Simulation summary

According to r²SCAN, a neutral Bi-on-In antisite (Bi_{In}) in cubic MgInBi in F-43m, cubic (24-atom cell, from the pure elements) (remark: doubtful) has an E_form of 0.69 eV.
At the HISS+SOC level, the rhombohedral bismuth indate(11-20) surface in R3c, rhombohedral (11.7 Å film) (remark: doubtful: it includes the strain energy of another functional's geometry) shows an E_surf of 1.02 J m-2.
At the LAK level, cubic Mg6Bi2N in Fm-3m, cubic shows an atomic volume of 20.8 Å3/atom.
At the SevenNet-l3i5 (machine-learned potential) level, the hexagonal MgAl2B6(10-10) surface in P6/mmm, hexagonal (13.6 Å film) shows an E_surf of 2.31 J m-2.